Simulation summary

rev-vdW-DF2 predicts that AlH3(N(CH3)3) adsorbed on Al-terminated Al3Ta(110) precovered with 17.9 Ta per nm² (surface cell area 1.4 nm²) (remark: a bond is so stretched that an adsorbate may be little more than its pieces; an adsorbed state may be short-lived; it may split as it lands) has a shortest bond from adsorbate Al to surface Ta of 2.73 Å, a shortest bond from adsorbate H to surface Ta of 1.92 Å, a Al-N bond length within the adsorbate of 2.09 Å, a C-N bond length within the adsorbate of 1.49 Å and a longest Al-H bond length within the adsorbate of 1.80 Å.